Calculated properties

Q: What does r2SCAN molecular dynamics give for the recoil ejection of H from the surface of hydrogen-terminated silicon (110) surface (one H per topmost atom) after uptake of 0.8 HCl per square nanometer (3.875 eV H recoil perpendicular to and away from the surface, outermost site, 1 H–Si surface bond, cell area 1.25 nm², 0 K, one run)?
A: The outward normal displacement of H at t = 2.08 fs is 0.53 Å, the outward normal displacement of H at t = 4.75 fs is 1.05 Å, the outward normal displacement of H at t = 8.68 fs is 1.56 Å and the outward normal displacement of H at t = 14.18 fs is 2.05 Å.